Q: What does r²SCAN+rVV10 give for Al3Ge (Fm-3m)?
A: The cell volume per atom is 16.8 Å³/atom.

Q: What does HSE06 give for Ti2Rh (I4/mmm) (-3.6% (001) biaxial strain)?
A: The cell volume per atom is 14.6 Å³/atom.

Q: What does HSE06 give for La2Rh4NiPdB2 (I4/mmm) (uniaxial [001] strain of +1.5%)?
A: The cell volume per atom is 15.2 Å³/atom.

Task: estimate the r2SCAN result for Rb2Au2SeTe (Amm2).
Answer: cell volume per atom 35.9 Å³/atom

Task: estimate the PBEsol result for Al5As2Sb3 (Imm2).
Answer: cell volume per atom 26.5 Å³/atom

Q: What does HSE06 give for TaCu (P-6m2)?
A: The cell volume per atom is 15.5 Å³/atom.

Task: estimate the HSE06 result for LuScCu4O8 (I-4).
Answer: cell volume per atom 10.2 Å³/atom

Task: estimate the optB86b-vdW result for Sn2Pb2CGe3 (Pmm2).
Answer: cell volume per atom 27.5 Å³/atom

Task: estimate the PBEsol result for ZnHgBi2As2 (Pm).
Answer: cell volume per atom 24.0 Å³/atom

Q: What does r2SCAN give for InAl3P3As (P3m1)?
A: The cell volume per atom is 22.4 Å³/atom.

Q: What does r2SCAN give for TiAu3 (Fmmm)?
A: The cell volume per atom is 17.0 Å³/atom.

Task: estimate the r2SCAN result for Rb2LiIrBr6 (P-3m1).
Answer: cell volume per atom 30.5 Å³/atom